[hybrid DFT (HSE06)] Cu2SiS2Se (space group Imm2), on the lattice of Cu2GeS2Se: calculated minimum vertical band gap = 1.231 eV
[SevenNet-l3i5 (machine-learned potential)] Ti5In (space group P-62m), +1% biaxial strain in the (0001) plane: volume = 18.3 Å3/atom